Simulation summary

Ba6ZrO8 (I4/mmm, no. 139) was studied in r²SCAN, where its heat of formation equals -3.02 eV/atom.
Within r²SCAN+rVV10, K2NaInAs2 (Ibam) is found to have a heat of formation of -0.65 eV/atom.
CaAu2 (Imma, no. 74) was studied in r²SCAN+rVV10, where its heat of formation equals -0.72 eV/atom.
Within r²SCAN, ScPd2In4 (P4/mmm, no. 123) is found to have a heat of formation of -0.58 eV/atom.
RuSe2 (Pa-3, no. 205) was studied in r²SCAN, where its heat of formation equals -0.52 eV/atom. In the lab, it shows a formation enthalpy of -38.6 kcal/mol (298 K).
YAl3O6 (C2/c, no. 15) was studied in r²SCAN, where its heat of formation equals -3.45 eV/atom.
Mn2ScO6 (P-31m, no. 162) was studied in r²SCAN, where its heat of formation equals -2.36 eV/atom.
SrSn3O2F10 (C2/m) was studied in r²SCAN, where its heat of formation equals -2.87 eV/atom.